At the PBEsol level, Sc_Zr in Au1 B2 Zr2 [Cmmm, #65] (1 of 12 replaced) shows a substitutional energy of 0.26 eV.
At the rVV10 level, Zn substituting for Ga (site 2 of 4) in Ga4Te3S [P-3m1] (1 in 24) shows a substitutional energy of 0.44 eV.
According to SOGGA, Ni1 Ru1 W2 [P4/mmm, #123] has a DOS within ~0.4 eV of E_F of 0.597 states/eV per atom.
According to LDA, the (110) face of Pb2 S3 Se1 Sn2 [P4mm, #99] (8.8-Å-thick slab) (remark: doubtful: it includes the strain energy of another functional's geometry) has a specific surface energy of 0.34 J/m^2.
According to mBEEF, HoB12 [Fm-3m] has a total magnetic moment per atom of 0.29 Bohr magnetons per atom.
According to r2SCAN, Ru_Ge⁰ (site 1 of 2) in Ba1 Ge2 La1 Ru2 [P4mm, #99] (24-atom host supercell, chemical potentials taken from the elemental phases) has an E_f of 2.93 eV.
According to r2SCAN, Va_V⁰ in Al5 Co4 V1 [P4/mmm, #123] (cell size N_atoms = 40) has a mean outward relaxation of the nearest neighbours around the defect of -0.037 Å and a largest displacement magnitude among host-lattice atoms of 0.057 Å.
According to HSE06, the (110) surface of InGaAlSb3 [Amm2] (8.2 Å film) (remark: doubtful: it includes the strain energy of another functional's geometry) has a specific surface energy of 0.35 J/m^2.